Simulation summary

## Pt_3 cluster on β-Si₃N₄(101̄0) with 4.5 NH₂ and 4.5 NH groups per nm², lowest heaped or upright form
r²SCAN+rVV10 results
remark: may include a change of the surface itself
minimum Pt–Pt distance within the cluster: 2.42 Å
nearest-neighbor distance to a surface N atom: 2.15 Å
cluster charge by Bader (QTAIM) partitioning: -0.39 e
net spin magnetisation of the cluster by Hirshfeld partitioning: 0.0 μ_B
adhesion energy relative to the free cluster frozen in its supported geometry (positive = bound): 4.45 eV

## reaction of SiBr₂I₂ with HI to form SiBrI₃ and HBr in the gas phase
PBE0-D3(BJ)//ωB97X-D3(BJ) results
H(products) − H(reactants) at 298 K: 6.9 kJ mol⁻¹

## Si, indium on a lattice site next to nickel in an interstitial position, charge -1, atom: Si with 3 Si at 2.32 to 2.33 Å and 1 In at 2.53 Å, 2.5 Å from the defect
PBEsol ΔSCF on r²SCAN geometries results
remark: such values missed their lab check; one k-point can split like atoms by about 0.3 eV; the frozen core may make Si's shifts 10 to 20% too large
ΔBE(Si 2p) vs. defect-free bulk: -0.76 eV

## Ge [Fd-3m], Ge vacancy at the 90° Shockley partial, Burgers vector 1/6⟨112⟩, line along ⟨110⟩, glide plane (111), core structure: glide set, with the single-period reconstruction, one defect per 16.1 Å of line
dielectric-dependent r²SCAN hybrid on r²SCAN geometries results
remark: the same calculation in r2SCAN missed its lab check in Si; an electronic state is unsure; may include the metastable core's own relaxation
binding energy to the dislocation (positive = attractive) for a mid-gap Fermi level, charge state -1 at the core and -2 in the bulk: 2.02 eV